Simulation summary

RPBE//rev-vdW-DF2 gives the reaction MoO* → Mo* + O* on Mo/Si-terminated tetragonal MoSi2(110) (remark: only an estimate, as no saddle converged) a transition-state energy relative to the adsorbed reactant of 0.81 eV. r2SCAN+rVV10//rev-vdW-DF2 predicts that the reaction Ni(Me-amd)* → Ni* + Me-amd* on Ni/Si-terminated NiSi(111) (Me-amd: N,N'-dimethylacetamidinate) (remark: the same calculation in rev-vdW-DF2 missed its lab check) has a transition-state energy relative to the adsorbed reactant of 0.65 eV. optB88-vdW//rev-vdW-DF2 predicts that H atom transfer from adsorbed CH3NH to the Si-terminated (112) surface of tetragonal WSi2, leaving CH3N* (remark: the same calculation in rev-vdW-DF2 missed its lab check; the surface itself rearranges) has a transition-state energy relative to the adsorbed reactant of 1.67 eV. RPBE//rev-vdW-DF2 gives *RhCl2 → *RhCl + *Cl over Rh(211) a transition-state energy relative to the adsorbed reactant of 0.11 eV. optB88-vdW//rev-vdW-DF2 gives *SiHF → *SiF + *H over Mo(110) (remark: the same calculation in rev-vdW-DF2 missed its lab check) a transition-state energy relative to the adsorbed reactant of 0.12 eV. r2SCAN+rVV10//rev-vdW-DF2 gives the reaction Al(C2H5)2(acac)* → Al(C2H5)(acac)* + C2H5* on Al/Sc-terminated Al3Sc(111) (acac: acetylacetonate) (remark: the same calculation in rev-vdW-DF2 missed its lab check) a transition-state energy relative to the adsorbed reactant of 1.17 eV and a saddle-point energy with respect to the gaseous reactant of -0.40 eV. optB88-vdW//rev-vdW-DF2 gives *MoO(NH3)(OH) → *MoO(H2O)(NH2) on β-Mo2N(001) (Mo/N termination) (remark: the same calculation in rev-vdW-DF2 missed its lab check; only an estimate, as no saddle converged) a transition-state energy relative to the adsorbed reactant of 1.38 eV. r2SCAN+rVV10//rev-vdW-DF2 predicts that HfBr3* → HfBr2* + Br* on Hf/N-terminated HfN(100) (remark: the same calculation in rev-vdW-DF2 missed its lab check; the program warned about an electronic state) has a transition-state energy relative to the adsorbed reactant of 0.35 eV. optB88-vdW//rev-vdW-DF2 predicts that CHNH2* → CHNH* + H* on Ru/Si-terminated RuSi(110) with the CsCl structure (remark: the same calculation in rev-vdW-DF2 missed its lab check) has a transition-state energy relative to the adsorbed reactant of 1.18 eV. RPBE//rev-vdW-DF2 gives the reaction HN(CH3)2* → N(CH3)2* + H* on W(110) a transition-state energy relative to the adsorbed reactant of 0.89 eV and a saddle-point energy with respect to the gaseous reactant of 0.32 eV. rev-vdW-DF2 gives the reaction Ni(CH2CHCH2)(Cp)* → Ni(CH2CHCH)(Cp)* + H* on Ni(111) (remark: this method missed its lab check; the barrier may be too low, as DFT didn't follow the whole path) a transition-state energy relative to the adsorbed reactant of 0.55 eV and a saddle-point energy with respect to the gaseous reactant of -0.53 eV. r2SCAN+rVV10//rev-vdW-DF2 gives the surface reaction Ti(CH3)2Cl2(a) → Ti(CH3)Cl2(a) + CH3(a) over Al-terminated TiAl(110) (γ phase) (remark: the same calculation in rev-vdW-DF2 missed its lab check; the energy of spin polarization is rev-vdW-DF2's; the slab's lower magnetic state isn't used) a transition-state energy relative to the adsorbed reactant of 0.79 eV. RPBE//rev-vdW-DF2 predicts that the reaction CH2CC* → CHCC* + H* on Co/Si-terminated CoSi(100) has a transition-state energy relative to the adsorbed reactant of 0.99 eV. rev-vdW-DF2 gives the reaction COH* → CO* + H* on Si-terminated NbSi2(10-12) (remark: this method missed its lab check) a transition-state energy relative to the adsorbed reactant of 0.43 eV. rev-vdW-DF2 gives the reaction acac* → CH3C(CH)O* + CH3CO* on Al/Rh-terminated RhAl(110) (acac: acetylacetonate) (remark: this method missed its lab check) a transition-state energy relative to the adsorbed reactant of 0.65 eV. r2SCAN+rVV10//rev-vdW-DF2 predicts that the surface reaction CH3C(CH2)CH2(ads) → tmm(ads) + H(ads) on Ru(10-15) (tmm: trimethylenemethane) (remark: the same calculation in rev-vdW-DF2 missed its lab check) has a transition-state energy relative to the adsorbed reactant of 0.49 eV. r2SCAN+rVV10//rev-vdW-DF2 gives the reaction SiI2N(CH3)2* → SiIN(CH3)2* + I* on Si-terminated TaSi2(10-12) (remark: the same calculation in rev-vdW-DF2 missed its lab check) a transition-state energy relative to the adsorbed reactant of 0.44 eV. rev-vdW-DF2 gives SiF2* → SiF* + F* on Si-terminated C54-TiSi2(111) (17.6 preadsorbed Si/nm²) (slab cell with a surface area of 1.36 nm²) (remark: this method missed its lab check on clean surfaces' barriers; the surface itself rearranges; the layer rearranges into a lower form than its reference; the layer has a lower arrangement that the search missed; the barrier may be far too high, as the path may not begin at the reactant's lowest pose; the search may have missed a lower arrangement of the layer) a transition-state energy relative to the adsorbed reactant of 1.55 eV and a reverse activation energy relative to the separately adsorbed products of 1.27 eV. rev-vdW-DF2 gives the process Al(acac)Cl_ad → AlCl_ad + acac_ad on CoAl(110) (mixed Al/Co termination) (acac: acetylacetonate) (remark: this method missed its lab check; the program warned about an electronic state; DFT didn't follow the whole path) a transition-state energy relative to the adsorbed reactant of 0.78 eV. rev-vdW-DF2 predicts that the reaction CH3CH(CH3)OH* → CH3CH(CH2)OH* + H* on Ir(111) (remark: this method missed its lab check) has a transition-state energy relative to the adsorbed reactant of 0.66 eV and a saddle-point energy with respect to the gaseous reactant of -0.20 eV. rev-vdW-DF2 predicts that the reaction CH3CH* → CH3* + CH* on N-terminated ε-TaN(10-11) (remark: this method missed its lab check) has a transition-state energy relative to the adsorbed reactant of 0.60 eV. rev-vdW-DF2 gives the reaction Ta(CH3)Cl4* → TaCl4* + CH3* on Al-terminated Al3Ta(110) (remark: this method missed its lab check) a transition-state energy relative to the adsorbed reactant of 0.38 eV. rev-vdW-DF2 predicts that cleavage of CH3CH(O)CH2N(CH2)CH2* into CH3CH(O)CH2NCH2* and CH2* on δ-Ni2Si(100) terminated by Ni (axis convention b < a < c) (remark: this method missed its lab check) has a transition-state energy relative to the adsorbed reactant of 1.31 eV. optB88-vdW//rev-vdW-DF2 predicts that the reaction Al(CH3CH(CH2)CH3)3* → Al(CH3CH(CH2)CH3)2* + CH3CH(CH2)CH3* on Al/Ni-terminated NiAl(110) precovered with 1.8 (Cp) per nm² (slab cell with a surface area of 1.64 nm²) (remark: the same calculation in rev-vdW-DF2 missed its lab check on clean surfaces' barriers; an adsorbed state may be short-lived; the saddle has no imaginary mode on a rigid slab; getting through the layer probably has a higher barrier) has a transition-state energy relative to the adsorbed reactant of 0.15 eV.